{"formula": "(0001) surface of α-quartz (SiO2) with 9.7 geminal silanol groups per nm²", "case": "C atom (bonded to 3 H and Al; one of 2 alike) of intact adsorbed AlMe2(OiPr), adsorbed at an areal density of 0.70/nm²", "xc": "PBEsol ΔSCF on r²SCAN+rVV10 geometries", "remark": "not checked against measurements", "chemical shift of the carbon 1s binding energy relative to carbon bound to 3 H and Al in dimethylaluminium isopropoxide vapour [eV]": -1.00}